{"formula": "amorphous indium-gallium oxide (2:1 In:Ga)", "case": "24 Ga atoms, defect-free, quenched sample 8", "xc": "HSE06 on r2SCAN geometries", "remark": "such values missed their lab check; a learned potential made the glass", "avg. ⁷¹Ga QCC magnitude (C_Q, all sites) [MHz]": 15.5, "mean absolute value of C_Q (eQV_zz/h) for ⁷¹Ga in the 10 GaO4 units [MHz]": 15.2, "mean absolute value of C_Q (eQV_zz/h) for ⁷¹Ga in the 12 GaO5 units [MHz]": 14.3}
{"formula": "alpha-aluminium oxide", "sg": "No. 167", "case": "Cu_{i} center, net spin 0 μB at charge +1 and 1 μB at charge 0", "xc": "HISS", "remark": "one charge is never the lowest (negative U)", "mass-weighted structural difference ΔQ = (Σ m_i ΔR_i²)^½ between charge states +1 and 0 [amu^½ Å]": 2.89, "maximum atomic displacement between charge states +1 and 0 [Å]": 0.29}
{"formula": "amorphous indium-zinc oxide (5:1 In:Zn)", "case": "O atom (bonded to 2 In and 1 Zn at 1.96 to 2.12 Å), defect-free, quenched sample 7", "xc": "HSE06 on r2SCAN geometries", "remark": "such values missed their lab check; a learned potential made the glass", "oxygen-17 quadrupolar coupling C_Q [MHz]": 2.92}
{"formula": "isolated slab with 6 metal-atom layers built from bulk ferroelectric Pca21 HfO2 in the (101) orientation", "case": "polar axis c, 1×2 cell, with 1 × (O²⁻ added on the positive face and O²⁻ taken off on the negative face) per 73 Å² cell", "xc": "HSE06 on r2SCAN+rVV10 geometries", "remark": "not checked against measurements; the bare film is only metastable", "formation energy per surface charge pair, referenced to the bare film (negative values are favorable) [eV]": -1.837, "change in ionization potential relative to the bare film (from the bulk VBM, averaged over both surfaces) [eV]": 0.15}
{"formula": "amorphous In-Zn oxide (In:Zn = 2:1)", "case": "In atom (with a share of the trapped electrons; neighbours O at 2.13, 2.15 and 2.24 Å; nearest metal Zn at 3.20 Å; 1.56 Å from the defect) at an O vacancy (charge 0; the missing O was bonded to 3 In; nearest metals In at 1.6 Å, In at 2.0 Å, In at 2.4 Å, Zn at 3.1 Å and In at 3.5 Å)", "xc": "HSE06 on r2SCAN geometries", "remark": "such values missed their lab check, which had only other elements; a learned potential made the glass", "¹¹⁵In NQCC (C_Q) [MHz]": 319, "EFG asymmetry parameter η": 0.38}
{"formula": "Ga2O3 in the amorphous phase", "case": "O atom (bonded to 3 Ga; 3.86 Å from the defect) at an O vacancy holding two H (charge 0; as two H on metals; the missing O was bonded to 3 Ga; nearest metals Ga at 1.7 Å, Ga at 2.1 Å, Ga at 2.9 Å, Ga at 3.2 Å and Ga at 3.5 Å)", "xc": "r2SCAN", "remark": "such values missed their lab check; a learned potential made the glass", "oxygen-17 quadrupolar coupling C_Q [MHz]": 5.10, "EFG asymmetry parameter η": 0.44}
{"formula": "reaction Al(C2H5)(EtCp)* → Al(EtCp)* + C2H5* on Al/Ir-terminated IrAl(110)", "xc": "harmonic transition-state theory on rev-vdW-DF2", "remark": "this method missed its lab check on barriers; an adsorbate's ring lies on the surface, and has nearly left its metal; a much lower path may exist; no saddle was found on the path", "log10(k_f/s⁻¹) at 200 °C": 2.5, "log10(k_f/s⁻¹) at 300 °C": 4.7, "log10(k_f/s⁻¹) at 400 °C": 6.2}
{"formula": "bare MgO (100) substrate", "case": "F atom (bonded to C; F-C 1.31 Å; one of 2 alike) of intact adsorbed hexafluorobutadiene, coverage 0.71 per nm²", "xc": "r2SCAN+rVV10", "remark": "at best metastable, as a reacted form is lower", "perpendicular height above the outermost heavy atom of the adsorbate-free substrate [Å]": 5.4}
{"formula": "intergranular diffusion of Zr along the Σ5 (210)[001] symmetrical tilt boundary in fcc Rh", "xc": "PBEsol", "remark": "the same calculation in r2SCAN missed its lab check", "energy of Zr in the substitutional position above its ground-state configuration there [eV]": 0.00, "energy of the Zr–vacancy complex on Rh sites above the most stable Zr configuration there [eV]": 0.17, "energy of interstitial or interstitialcy Zr above the most favourable Zr configuration there [eV]": 1.08}
{"formula": "LaAlO3 glass", "case": "reaction La-O + H2 → La-H + H-O of one molecule with one La-O bond, at one 2.5 Å bond picked as typical, with the attacked La bonded to 8 O, and the leaving O to 1 Al and 3 La at angles of 92°, 98° and 104° to the bond", "xc": "r2SCAN+rVV10", "remark": "a learned potential made the glass; other bonds change too; leaves out any barrier to the bond's final parting; includes a lasting rearrangement of the glass", "ΔZPE‡ relative to the separated gas molecule and glass host [eV]": 0.16}
{"formula": "Σ9 (552)/(-1-12)[1-10] asymmetric tilt grain boundary in bcc Ta", "xc": "r2SCAN + Landauer transport", "remark": "this method missed its lab check; may depend on the cell's size; may not be converged", "area-specific resistance [fΩ m²]": 1.20, "mean probability of electron backscattering into the (552) grain for incidence from that grain [%]": 67.2, "mean probability of electron backscattering into the (-1-12) grain for incidence from that grain [%]": 67.5, "specific Landauer conductance (per unit area) [×10¹⁵ S/m²]": 0.5618}
{"formula": "hexagonal lanthanum(III) oxide", "sg": "No. 164", "case": "Al_{La}-v_{La} pair, charge -3, atom: O with 1 Al at 1.78 Å and 3 La at 2.45 to 3.06 Å, 1.8 Å from the defect", "xc": "PBEsol ΔSCF on r2SCAN geometries", "remark": "such values missed their lab check", "O 1s XPS chemical shift vs. the equivalent site in the defect-free crystal [eV]": -0.19, "O 1s XPS chemical shift vs. the mean of all oxygen sites in the defect-free crystal [eV]": -0.06}
{"formula": "gallium(III) nitride (GaN)", "case": "Fe_{Ga}-v_{Ga} pair, net spin 3 μB at charge +1 and 2 μB at charge 0", "xc": "DD-r2SCAN", "remark": "the spin is unsure; may be a broken-symmetry spin state", "mass-weighted structural difference ΔQ = (Σ m_i ΔR_i²)^½ between charge states +1 and 0 [amu^½ Å]": 1.82, "maximum atomic displacement between charge states +1 and 0 [Å]": 0.18}
{"formula": "SnO2 glass", "case": "reaction Sn-O + CH3OH → Sn-OCH3 + H-O of one molecule with one Sn-O bond, at one 2.13 Å bond picked as typical, with the attacked Sn bonded to 6 O, and the leaving O to 3 Sn at angles of 99° and 105° to the bond", "xc": "rev-vdW-DF2 on r2SCAN+rVV10 geometries", "remark": "the same calculation in r2SCAN+rVV10 missed its lab check on reaction energies; a learned potential made the glass; other bonds change too; the search is unsure in glasses with a metal; the molecule falls apart with no barrier; the attacked bond doesn't fully break; includes a lasting rearrangement of the glass", "product-state energy with the free molecule plus empty glass as the zero of energy (negative = more stable) [eV]": 2.41}
{"formula": "zirconium trialuminide (Al3Zr)", "sg": "No. 139", "case": "free-standing [110] nanowire (d = 0.96 nm), D023 structure, 24 atoms per repeat, as Al18Zr6", "xc": "PBEsol on rescaled r2SCAN geometries", "remark": "this method missed its lab check on elements' work functions", "work function [eV]": 4.06}
{"formula": "HfAl2O5 glass", "case": "reaction Hf-O + H2 → Hf-H + H-O of one molecule with one Hf-O bond, at one 2.11 Å bond picked as typical, with the attacked Hf bonded to 7 O, and the leaving O to 2 Al and 1 Hf at angles of 100° and 101° to the bond", "xc": "PBE0-D3(BJ) on r2SCAN+rVV10 geometries", "remark": "a learned potential made the glass", "theoretical zone-center band gap of the bare supercell before adding the molecule [eV]": 6.57, "theoretical Γ-point band gap of the supercell in the pre-reaction complex [eV]": 6.38}
{"formula": "the reactant complex of the gas-phase ligand exchange NbHF4 + BH3 → NbH2F3 + BH2F", "case": "singlet", "xc": "ωB97X-D3(BJ)", "B–F separation for the bond created by the reaction [Å]": 2.88, "B–F Mayer BO (bond made in the reaction)": 0.00}
{"formula": "gaseous PCl2(OiPr)", "case": "name: dichloro(isopropoxy)phosphine", "xc": "G0W0@ωB97X-D3(BJ)//ωB97X-D3(BJ)", "remark": "not checked against measurements", "binding energy of occupied level 16, counted from the highest, with levels of like energy grouped [eV]": 20.9, "binding energy of occupied level 17, counted from the highest, with levels of like energy grouped [eV]": 23.0, "binding energy of occupied level 18, counted from the highest, with levels of like energy grouped [eV]": 24.9, "binding energy of occupied level 19, counted from the highest, with levels of like energy grouped [eV]": 25.4, "binding energy of occupied level 20, counted from the highest, with levels of like energy grouped [eV]": 26.2, "binding energy of occupied level 21, counted from the highest, with levels of like energy grouped [eV]": 32.6}
{"formula": "one H atom on free-standing monolayer h-BN with a 21.8° tilt boundary of pentagons and heptagons, with B-B bonds", "case": "the relaxed defect's two sides differ, and one is called the upper", "xc": "HSE06-D3(BJ) on r2SCAN+rVV10 geometries", "remark": "barely checked against measurements", "binding energy at the most stable site (relative to the free atom, positive if bound) [eV]": 1.41, "formation energy at the deepest site with ½ H2 as reference [eV]": 0.85, "energy of the deepest site relative to adsorption on the pristine sheet [eV]": -1.38}
{"formula": "breakdown of Mo(PF3)6* into Mo(PF3)5* and PF3* on an Mo(110) surface carrying a preadsorbed I layer of 3.4 atoms per nm²", "case": "1.75 nm² cell", "xc": "harmonic transition-state theory on optB88-vdW//rev-vdW-DF2", "remark": "the same calculation in rev-vdW-DF2 missed its lab check on clean surfaces' barriers; an adsorbed state may be short-lived; the barrier may be too high, as the path starts above the reactants' lowest state; only an estimate, as no saddle converged", "300 °C reverse rate constant per site at unit coverages, log10(k/s⁻¹)": -14.8}
{"formula": "isolated Zn adatom on a 1T-PtSe2 monolayer", "xc": "r2SCAN+rVV10", "shortest distance to an Se atom at the transition state of the lowest-barrier hop [Å]": 2.98, "elevation above the unadsorbed surface's outermost atom at the activated state of the easiest hop [Å]": 2.34, "Bader charge at the transition state of the lowest-barrier hop [e]": 0.15, "unsigned Hirshfeld spin moment of the adatom in the transition state for the easiest hop [μB]": 0.00}
{"formula": "outward diffusion of B at the Si-terminated hexagonal MoSi2(10-11) surface", "case": "1.4 B atoms/nm², from its most stable site up to 2.15 Å deep to that on the surface", "xc": "r2SCAN+rVV10 on rescaled rev-vdW-DF2 geometries", "remark": "not checked against measurements; not the effective barrier, as the route passes a lower minimum that would trap the atom", "transition-state energy relative to the initial state, excluding zero-point energy [eV]": 0.83}
{"formula": "bare monoclinic ZrO2(-111)", "case": "N atom (in C12H29N3Ta; bonded to 2 C and Ta; one of 2 alike) of reacted Ta(NtBu)(NEt2)3 (split into C12H29N3Ta (on O and Zr) and C4H10N (on Zr)), coverage 0.56 per nm²", "xc": "r2SCAN on r2SCAN+rVV10 geometries", "remark": "other products may be lower", "initial-state Bader charge of N (no core hole) [e]": -1.28, "final-state Bader charge of N, including the core-hole charge [e]": -1.18, "adsorbate Bader electron gain in the core-hole state (overstates charge transfer)": 0.18, "initial-state N 1s CLS range over like atoms (max − min) [eV]": 0.08}
{"formula": "wurtzite ZnO", "sg": "P63mc", "case": "Nb on Zn's site, in its lowest form at each charge", "xc": "DD-r2SCAN", "remark": "not checked against measurements", "Ω_rel for q = +3 with E_F at the valence-band maximum [Å^3]": 18.3, "V_rel (q = +3, E_F = CBM) [Å^3]": 25.7, "sensitivity of the defect formation energy to biaxial tensile strain in the (001) plane, charge state +3, electron chemical potential at the VBM [meV/%]": -280, "formation energy change per unit tensile strain under [100] uniaxial stress, q = +3, E_F at the valence band maximum [meV/%]": -77}
{"formula": "amorphous In2O3", "case": "O atom (bonded to 4 In at 2.15 to 2.33 Å), defect-free, quenched sample 5", "xc": "r2SCAN", "remark": "such values missed their lab check; a learned potential made the glass", "oxygen-17 quadrupolar coupling C_Q [MHz]": -2.00, "EFG asymmetry parameter η": 0.78}
{"formula": "low quartz (silicon dioxide)", "case": "Zr_{Si}-O_{i} pair, net spin 2 μB at charge +2 and 1 μB at charge +1", "xc": "HSE06", "remark": "it has rearranged away from the named sites; one vibration describes it poorly; from an extrapolated curve; such values missed their lab check", "HR factor, q = +2, starting at the q = +1 geometry": 75}
{"formula": "wurtzite AlN", "sg": "P63mc", "case": "B on Al's site next to Zr on Al's site, charge +1, atom: B with 4 N at 1.63 to 1.70 Å, part of the defect", "xc": "r2SCAN ΔSCF", "remark": "such values missed their lab check, which had only other elements", "ΔE_B(B 1s) relative to B_Al (q = 0) [eV]": 0.47, "B 1s BE shift due to initial-state effects, relative to the B-on-Al defect at q = 0 [eV]": 0.48, "final-state component of the B 1s CLS (vs. B_Al with q = 0) [eV]": -0.01}
{"formula": "BCl3 on unpassivated Si(111) (2×2) with adatoms and rest atoms", "case": "coverage 0.65 per nm², intact", "xc": "r2SCAN+rVV10", "remark": "at best metastable, as a reacted form is lower in r2SCAN+rVV10", "adsorbate net charge from Bader analysis [e]": -1.02, "adsorption-induced change in vacuum level, ΔE_vac [eV]": 0.76}
{"formula": "luzonite Ga3AlAs4", "sg": "No. 215", "case": "Rh_{Ga} center, an ordered alloy", "xc": "DD-RSH-CAM", "nearest-neighbour Rh–As distance, charge state -1 [Å]": 2.45, "Rh off-site displacement, q = -1 [Å]": 0.01, "nearest-neighbour Rh–As distance, charge state -2 [Å]": 2.41, "Rh off-site displacement, q = -2 [Å]": 0.23}
{"formula": "the aqueous cleavage of the Si-Br bond of Si(SiH3)3-Br (a cluster model of silicon after a halogen's etch) by OH⁻", "case": "1 further explicit water, etchant at 1 mol/L, direct path with no adduct", "xc": "LC-ωPBE-D3(BJ)/SMD//B3LYP-D4", "remark": "this method missed its lab check; no saddle was found, so a constrained structure stands in for it; in ωB97M-V/SMD it lies below a neighboring minimum, so is no barrier from that side; with so few waters the separated reactants lie too high, so the etchant seems too reactive", "relative free energy of the TS (Si-O formation, Si-Br cleavage and H transfer, separated reactants = 0, 25 °C) [kJ/mol]": 30.5}
{"formula": "rutile GeO2", "sg": "P42/mnm", "case": "Bi on Ge's site", "xc": "r2SCAN", "net atomic charge of Bi from Bader analysis, defect charge state +1 [e]": 2.79, "net atomic charge of Bi from Bader analysis, defect charge state 0 [e]": 2.40, "net atomic charge of Bi from Bader analysis, defect charge state -1 [e]": 2.09}
{"formula": "gaseous Nb(tBu)F4", "case": "name: (tert-butyl)tetrafluoroniobium", "xc": "ωB97X-D3(BJ)", "Hirshfeld atomic charge of Nb [e]": 1.01, "Hirshfeld partial charge of the t-Bu group [e]": -0.01, "Hirshfeld q_min(F) [e]": -0.26, "maximum Hirshfeld partial charge among the F atoms [e]": -0.24}